Computed values

DFT-r2SCAN run on underdense amorphous InGaZnO4 of density 4.75 g/cm³, O atom (bonded to 2 In and 1 Ga at 1.85 to 2.11 Å), no defects, quench #5 (remark: such values missed their lab check; a learned potential made the glass) finished: quadrupole coupling C_Q of ¹⁷O = 5.46 MHz, field-gradient asymmetry η = 0.36